MgBe3O4 in Cm was studied in DFT-PBE, where its static dielectric constant equals 9.2. Hf2P2S(11-20) surface in P-3m1 (slab thickness = 7.5 Å) was studied in DFT-PBEsol, where its mean distance to the nearest neighbour equals 2.421 Å, its distance between the film's outermost nuclei equals 6.077 Å and its shortest distance between two atoms equals 2.263 Å. Within DFT-PBE, rutile-type iridium oxide(001) surface (slab thickness = 4.7 Å) (remark: doubtful: it includes the strain energy of another functional's geometry) is found to have a surface energy of 2.61 J/m². Within DFT-PBEsol, a Cu dopant on a Co site in FeCoB2 in I-4m2 (Cu doping level: 25%) is found to have a density of states within about 0.4 eV of the Fermi level of 0.537 states/eV per atom, a spin polarisation near the Fermi level of -37.65 %, a net spin moment of the cell of 4.497 μB and a largest spin moment on one atom of 1.141 μB. Within rSCAN, a Se dopant on a P site (next to 1 Ga and 3 In) in In2GaP2Bi in P3m1 (25% Se-doped, at a (0001) biaxial strain of -1% (ordered structure's axes)) is found to have a density of states within about 0.4 eV of the Fermi level of 0.230 states/eV per atom. Within rev-vdW-DF2, a sheet of Zn3CdCl8 in R-3m (2-layer stack) is found to have an ionization potential of 7.96 eV. YSc2AlN4 in C2 was studied in DFT-PBEsol, where its calculated widest gap near the Fermi level equals 0.251 eV and its calculated gap between filled and empty levels equals 0.251 eV. Within DFT-r2SCAN, tellurium-I (remark: doubtful: the gap is so narrow that the bands may be crossed or inverted) is found to have a calculated band gap of 0.12 eV. Experimentally, Te (P3221) has a band gap of 0.33 eV (298 K).